Formula & Space group & Theory & Result \\
\hline
RhY$_4$SeS$_2$ & P2/m, No. 10 & r2SCAN & shear modulus 41.3 GPa; Young's modulus 105 GPa; Poisson ratio 0.28; density 5.50 g/cm³; hydrostatic bulk modulus 78.9 GPa; universal anisotropy index 0.66 \\
Na2Li3TlBr6 & C2/m & r2SCAN+rVV10 & energy of formation -1.58 eV/atom \\
La-Mg-Bi compound La$_2$Mg$_{16}$Bi & R3m, No. 160 & r2SCAN & mean Bader basin volume (La) 30.5 Å³; mean Bader basin volume (Mg) 15.6 Å³; mean Bader basin volume (Bi) 48.5 Å³ \\
CsKAu$_2$Te$_2$ & P-3m1 & r2SCAN+rVV10 & nearest neighbours (Au–Te) 2.72 Å; nearest neighbours (K–Au) 3.60 Å; nearest neighbours (Cs–Te) 3.89 Å \\
francium sodium actinium fluoride (Fr$_2$NaAcF$_6$) & Fm-3m, No. 225 & r2SCAN & mean electron mass 0.40 m_e \\
Sc-V-Pd compound ScVPd$_{14}$ & P4/mmm, No. 123 & r2SCAN & magnetisation 0.061 T; spin polarisation at Fermi level 23 % \\
Sr2LaGaO5 & Fmmm & r2SCAN & electrons per atom (filled shells, Ga 4p) 0.8; band centre from the valence band top (filled shells, Ga 4p) -3.38 eV; electrons per atom (filled shells, O 2p) 5.1; band centre from the valence band top (filled shells, O 2p) -1.92 eV \\
KVBrCl4 & C2/m & r2SCAN with spin–orbit coupling & orbital moments (spins along [1 0 0.91], V) -0.011 μB; orbital moments (spins along b, V) -0.013 μB \\
Cu2Ga3Al & P-4m2 & r2SCAN & states at the Fermi level per eV per atom of its element (Cu 3d) 0.080; states at the Fermi level per eV per atom of its element (Ga 4s) 0.077; states at the Fermi level per eV per atom of its element (Ga 4p) 0.30; states at the Fermi level per eV per atom of its element (Al 3p) 0.25 \\
Zr-Ru-Cu compound Zr$_6$RuCu$_5$ & Cmmm, No. 65 & r2SCAN & nearest neighbours (Zr–Cu) 2.79 Å; nearest neighbours (Zr–Ru) 2.81 Å \\
C$_{20}$H$_{14}$Cl$_2$N$_2$ & P-1, No. 2 & HSE06 & calculated band gap 4.49 eV \\
Sr-Mg-Au compound SrMgAu$_2$ & Pnma, No. 62 & r2SCAN & states at the Fermi level per eV per atom of its element (Sr 4d) 0.53; states at the Fermi level per eV per atom of its element (Au 5d) 0.046 \\
SrGa2AlGe & Imm2 & r2SCAN & quadrupole coupling size (Al) 4.74 MHz; highest NQR line (Al) 1.40 MHz; field gradient Vzz (Ge) -4.55 ×10²¹ V/m²; field gradient's asymmetry (Ge) 0.45; quadrupole coupling size (Ge) 21.6 MHz; highest NQR line (Ge) 3.54 MHz \\
Nb-Pt-Al compound NbPt$_5$Al$_4$ & Pmmm, No. 47 & r2SCAN & absorption of a small sphere in water (400 to 700 nm) 19 μm²/μm³; absorption of a small sphere in water (700 to 1350 nm) 5.0 μm²/μm³ \\
Sr$_2$Cu(BO$_3$)$_2$ & C2/m, #12 & r2SCAN & calculated least direct gap 1.85 eV \\
titanium tantalum sulfide (TiTa$_3$S$_6$) & P6$_3$22, No. 182 & r2SCAN & plasma frequency 0.67 eV; rms Fermi velocity 2.04 ×10⁵ m/s; resistivity times mean free path 325 ×10⁻¹⁶ Ω m²; lowest plasma frequency 0.64 eV; highest plasma frequency 0.72 eV; resistivity times mean free path along best axis 285 ×10⁻¹⁶ Ω m² \\